{"compound": "clean (100) surface of TiN", "system": "reaction Ru(acac)2(CO)2 → C12H13O6Ru* + H* (by C-H scission, with the H going to the surface's N; Ru(acac)2(CO)2 = bis(acetylacetonato)dicarbonylruthenium), 1.78 nm² supercell", "method": "rev-vdW-DF2//r2SCAN+rVV10", "remark": "r2SCAN+rVV10 missed its lab check on barriers", "saddle-point energy relative to the isolated reactants [eV]": -1.53}
{"compound": "amorphous Si2N2O with 1.7 NH2, 3.4 OH and 3.4 NH per nm²", "system": "reaction O-H* + Hf(NMe2)4 → O-Hf(NMe2)3* + HNMe2 (Hf(NMe2)4 = tetrakis(dimethylamido)hafnium) at a full inhibitor layer of (dimethylamino)trimethylsilane (bound by SiMe3(NMe2) + H* → SiC3H9* + C2H7N; 2.5 per nm²), 1.18 nm² cell", "method": "optB88-vdW//r2SCAN+rVV10", "remark": "not checked against measurements; from a constrained structure, not a true saddle; its edge-sharing tetrahedra may be unusually reactive; one patch of a glass that a learned potential made; the slab has a lower form", "saddle-point energy relative to the isolated reactants [eV]": 3.31, "activation barrier relative to the adsorbed state [eV]": 4.25, "transition-state energy difference between the inhibited and uninhibited surfaces (inhibited − uninhibited, each at its best site) [eV]": 4.83}
{"compound": "bare W(110) slab", "system": "reaction Hf(OiPr)4 → C12H27HfO4* + H* (by C-H scission; Hf(OiPr)4 = tetraisopropoxohafnium) at a full inhibitor layer of butanethiol (bound by BuSH → C4H9S* + ½ H2; 6.1 per nm²), 1.48 nm² supercell", "method": "optB88-vdW//r2SCAN+rVV10", "remark": "not checked against measurements; from a constrained structure, not a true saddle; the inhibitors move aside, over an unknown barrier", "saddle-point energy relative to the isolated reactants [eV]": 3.87, "activation barrier relative to the adsorbed state [eV]": 4.88, "transition-state energy difference between the inhibited and uninhibited surfaces (inhibited − uninhibited, each at its best site) [eV]": 6.74}
{"compound": "a-Si3N4 with an areal density of 4.3 per nm² for NH2 and 4.3 per nm² for NH", "system": "reaction N-[C6H12BO2]* + Ru(EtCp)2 → N-Ru(EtCp)* + [C6H12BO2]EtCp (Ru(EtCp)2 = bis(ethylcyclopentadienyl)ruthenium) at a full inhibitor layer of pinacolborane (bound by HBpin + H* → BC6H12O2* + H2; 1.7 per nm²), 1.16 nm² supercell", "method": "rev-vdW-DF2//r2SCAN+rVV10", "remark": "not checked against measurements; from a constrained structure, not a true saddle; its edge-sharing tetrahedra may be unusually reactive; one patch of a glass that a learned potential made; the slab has a lower form", "saddle-point energy relative to the isolated reactants [eV]": 5.55, "activation barrier relative to the adsorbed state [eV]": 6.19}
{"compound": "amorphous SiO2 with 4.1 OH/nm²", "system": "reaction O-H* + Ru(EtCp)2 → O-Ru(EtCp)* + EtCpH (Ru(EtCp)2 = bis(ethylcyclopentadienyl)ruthenium) at a full inhibitor layer of (tert-butyl)(dimethylamino)dimethylsilane (bound by SiMe2(tBu)(NMe2) + H* → SiC6H15* + C2H7N; 2.1 per nm²), 1.45 nm² supercell", "method": "optB88-vdW//r2SCAN+rVV10", "remark": "not checked against measurements; an unconfirmed saddle; one patch of a glass that a learned potential made; the slab has a lower form", "saddle-point energy relative to the isolated reactants [eV]": 1.10, "activation barrier relative to the adsorbed state [eV]": 2.23}
{"compound": "bare Ru(0001)", "system": "reaction Ru(tmm)(CO)3 → C7H5O3Ru* + H* (by C-H scission; Ru(tmm)(CO)3 = tricarbonyl(trimethylenemethane)ruthenium) at a full inhibitor layer of phenol (bound by phenol → C6H5O* + ½ H2; 2.5 per nm²), 1.57 nm² cell", "method": "rev-vdW-DF2//r2SCAN+rVV10", "remark": "not checked against measurements", "saddle-point energy relative to the isolated reactants [eV]": 1.74, "activation barrier relative to the adsorbed state [eV]": 2.25, "transition-state energy difference between the inhibited and uninhibited surfaces (inhibited − uninhibited, each at its best site) [eV]": 4.78, "energy of the adsorbed products relative to the separated reactants [eV]": 1.20}
{"compound": "hydroxylated (-111) surface of monoclinic ZrO2, with 4.5 bridging OH groups per nm²", "system": "reaction Ru(acac)3 → Ru(acac)2* + acac* (Ru(acac)3 = tris(acetylacetonato)ruthenium), 1.33 nm² supercell", "method": "HSE06-D3(BJ)//r2SCAN+rVV10", "remark": "r2SCAN+rVV10 missed its lab check on barriers", "saddle-point energy relative to the isolated reactants [eV]": -0.67}
{"compound": "bare Cu(111) slab", "system": "reaction HfCl4 → HfCl3* + Cl* at a full inhibitor layer of thiophene (bound by thiophene → C4H3S* + ½ H2; 4.7 per nm²), less one molecule per cell,, 1.48 nm² supercell", "method": "rev-vdW-DF2//r2SCAN+rVV10", "remark": "not checked against measurements; an unconfirmed saddle; the inhibitors move aside, over an unknown barrier", "saddle-point energy relative to the isolated reactants [eV]": -0.17, "activation barrier relative to the adsorbed state [eV]": 0.13, "transition-state energy difference between the inhibited and uninhibited surfaces (inhibited − uninhibited, each at its best site) [eV]": 0.47}